Simulation summary

NbN on nitride planes Al·Al·Al·Al·Al·Al·Al on GaN at +0% strain, In in channel plane 4 | Our DFT code (PBE) (remark: planes in order from the GaN) | sheet carrier concentration: 20.3 10¹²/cm² | mean energy barrier height: 1.61 eV | min. buckling of a nitride atomic layer: 0.58 angstrom | depth of the confined electron gas: 7.91 angstrom | subband spacing: 0.997 eV
Pb6HBr13 (C2/m) | r2SCAN+rVV10 | theoretical band gap E_g: 3.2 eV
PtTe (R-3m, no. 166) | r2SCAN+D4 | ΔE_f: -0.2 eV/atom
Cs4Li3F7 (P321, no. 150) | DD-r2SCANH with spin-orbit coupling | DD-r²SCANH direct–fundamental gap difference E_g,dir − E_g: 0.08 eV
Lu5In2Te8 (P2/m, no. 10) | r2SCAN+rVV10 | magnetic moment per atom: 0.0 μB per atom
YRhTe (F-43m, no. 216) | r2SCAN+rVV10 | ΔE_f: -1.2 eV/atom
tetragonal indium monotelluride | r2SCAN+rVV10 | magnetic moment per atom: 0.0 μB per atom
Ag in Al at 265 °C | VASP (PBE) | solute–vacancy pair binding energy (E_bind): 0.0962 eV | jump attempt frequency: 1.34 THz | log10 solute diff. coeff. (cm2/s): -12.39
OsRh6Ir4 (C2/m, no. 12), (1 1 2)-oriented surface | PET-MAD, on a structure that it relaxed and DFT didn't | N adsorption energy from a machine-learned potential (structure relaxed with the same potential): -0.85 eV | O adsorption energy from a machine-learned potential (structure relaxed with the same potential): 0.00 eV | E_ads(N) − E_ads(O) (MLIP relaxation and energies): -0.85 eV
Li2PdCl6 (P-31m, no. 162) | vdW-DF-cx | ΔE_f: -1.2 eV/atom
beryllium-doped GaAs with a dopant concentration of 10^19.65 cm⁻³, grown at 850 °C and anion share 0.5 | HSE (33% exact exchange) defect energies in mass action | log10 of the hole concentration in cm⁻³: 19.65 | chemical-potential supersaturation: -0.189 eV
La2In (P63/mmc), (10-10) surface | r2SCAN+rVV10 | surface formation energy: 1.0 J/m²
Ca4SiP4 (P-43n, no. 218) | HSE06 | theoretical minimum vertical gap between the valence and conduction bands: 1.93 eV
Cs2CaF4 (I4/mmm, no. 139) | r2SCAN | magnetic moment per atom: 0.0 μB per atom
LiMgAuSn (F-43m, no. 216) | r2SCAN | ΔE_f: -0.4 eV/atom
HfZr2 (C2/m, no. 12), (2 0 1)-oriented surface | r2SCAN | surface formation energy: 2.0 J/m²